Calculated properties

r2SCAN+rVV10 gives the etch step Cl(g) → Cl (on the site's own Si), with the surface's Si-Si (the named bond) parted (the first reaction of Cl• near the Si-Si back bond of (*Si)2SiCl2; once the site has reacted with 1 HCl) on Si(111) capped by a monolayer of H, one on each topmost Si (1.15 nm² cell) (remark: its electronic state is in doubt; the etchant has already bound at the start; the saddle may be that of another motion) a Si-Cl separation at the saddle point (bond formed in the reaction) of 2.63 Å and a lower bound on ν‡, the imaginary frequency at the saddle point of 151 cm-1.